Computed values

| Formula | Symmetry | Method | γ_surf [J/m^2] |
|---|---|---|---|
| intermetallic Tb₃Pd₃Ga₈ (011) | Imm2, orthorhombic | DFT-r2SCAN | 1.2 |